First-principles data

Formula & Space group & Theory & Lowest optical phonon at the zone centre (negative if imaginary) [cm⁻¹] \\
\hline
Zr$_2$W$_2$C$_3$ & R$\bar{3}$m & PET-OMat-S (machine-learned potential) & 74.55 \\